Al2S3 (R-3c), +2% biaxial strain in the (0001) plane
functional: DFT (PBE)
energy relative to the unstrained structure: 8.701 meV/atom
⟨σ∥⟩ (tension positive): 3.915 GPa

B2 AlCo, at 10 GPa
functional: DFT (PBEsol)
cell volume per atom: 10.8 Å³/atom

monoclinic MgCaO₄ (No. 14)
functional: r2SCAN+D4
cell volume per atom: 11.0 Å³/atom

rhombohedral SiGe (No. 166), +3% biaxial strain in the (10-10) plane
functional: Tersoff (force field)
lowest optical phonon frequency at Γ (imaginary shown as negative): 142.8 cm-1

orthorhombic SnSiO₄ (No. 44)
functional: DFT-LDA
computed minimum direct band gap: 2.692 eV

lonsdaleite (C)
functional: PET-MAD-S 1.6 (machine-learned potential)
GH: 493.4 GPa
VRH-averaged elastic modulus E: 1050 GPa
elastic tensor component C11: 1103 GPa
elastic tensor component C12: 83.84 GPa
elastic tensor component C13: 12.26 GPa
elastic tensor component C33: 1187 GPa
experimental value: C (diamond, Fd-3m): shear modulus 535 GPa (isotropic average), Young's modulus 1000 GPa

orthorhombic SnHfSrBaO₆ (No. 47)
functional: DFT (PBE)
effective mass of electrons: 0.35 m₀

tetragonal RuNi (No. 123)
functional: MACE-MPA-0 (machine-learned potential)
bulk modulus B0: 254 GPa

tetragonal AlInScN₃ (No. 107)
functional: DFT-LDA
computed bandgap: 0.74 eV

cubic InPdLi₂ (No. 216)
functional: r2SCAN meta-GGA
lowest optical phonon frequency at Γ (imaginary shown as negative): 135.7 cm-1

H-phase AlTi₂N, -2% biaxial strain in the (0001) plane
functional: r2SCAN meta-GGA
electronic density of states near the Fermi level (within about 0.2 eV): 0.435 states/eV per atom

trigonal Al₃AgNi (No. 156), +1.2% biaxial strain in the (0001) plane
functional: PET-OMAD-S (machine-learned potential)
energy relative to the unstrained structure: 3.144 meV/atom
⟨σ∥⟩ (tension positive): 2.677 GPa